Calculations on the gas-phase reaction B(iBu)Cl2 → BHCl2 + Me2C=CH2 with ωB97M-V//PBE0-D3(BJ) in PySCF (remark: not checked against measurements) yield a reaction enthalpy at 298 K of 127.0 kJ/mol. With PBE0-D3(BJ)//ωB97X-D3(BJ), we obtain for gas-phase ligand exchange between MoO$_{2}$Cl$_{2}$ and AlH$_{3}$ to form MoH(O)$_{2}$Cl and AlH$_{2}$Cl (remark: not checked against measurements) a reaction enthalpy at 298 K of -32.1 kJ/mol.